First-principles data

Boltzmann equation in r2SCAN+rVV10, with As's mass set to 121.8 run on tetragonal GaGe2As (I-42d), temperature: 300, mass of: As, mass: 121.8 finished: wave-like tunneling fraction of the lattice thermal conductivity at 300 K from the Boltzmann transport equation in r2SCAN with the mass of one element altered = 0.82 %, four-phonon scattering fraction for heat-carrying modes at 300 K from the Boltzmann transport equation with r2SCAN and an altered atomic mass for one element = 8.9 %, Λ50 at 300 K (phonon BTE, r2SCAN, mass of one element changed) = 166.7 nm, κph,a (300 K, r2SCAN BTE, modified mass for one atomic species) = 25.21 W/mK, κl,b (300 K, BTE, r2SCAN, mass substitution on one element) = 25.21 W/mK, lattice thermal conductivity along the c axis at 300 K (BTE, r2SCAN, one element's mass modified) = 23.84 W/mK
Boltzmann equation in r2SCAN run on double perovskite TaInSr2O6 finished: wave-like tunneling fraction of the lattice thermal conductivity at 300 K from the Boltzmann transport equation with r2SCAN = 12.55 %, max/min LTC anisotropy at 300 K (DFT-r2SCAN + BTE) = 1.07, lattice thermal conductivity along the least conductive direction at 300 K (r2SCAN) = 3.97 W/mK, mean relative phonon linewidth at 300 K (BTE, r2SCAN) = 2.80 %, average lattice thermal conductivity at 300 K from the Boltzmann transport equation with r2SCAN = 4.09 W/mK
r²SCAN run on tetragonal Ni5Fe7 (P4/mmm) finished: cell volume per atom = 11 Å³ per atom
r²SCAN run on brookite TiO2 (Pbca) finished: theoretical Kane parameter Ep for the transition across the lowest direct bandgap = 0.00 eV